Simulation summary

## InSnTe (indium tin telluride), substitutional Ga impurity at the Sn site in a sheet, 1 in 8
HSE12 results
remark: doubtful
net spin moment of the cell: 0.000 μB
largest spin moment on one atom: 0.000 μB

## triclinic intermetallic Ba3Sr3Ca8 (space group P-1), neutral Ba-site vacancy (next to 2 Ba, 6 Ca and 4 Sr), 28-atom cell, from the pure elements
r²SCAN+rVV10 results
formation energy: 1.1 eV

## rhombohedral Na2ZrTeO6 (space group R-3), substitutional In impurity at the Zr site, 1 in 4
DD-RSH-CAM results
remark: doubtful
net spin moment of the cell: 0.500 μB
largest spin moment on one atom: 0.070 μB

## tetragonal AlBN2 (space group P-4m2)
DFT-PBEsol results
volume: 8 Å³ per atom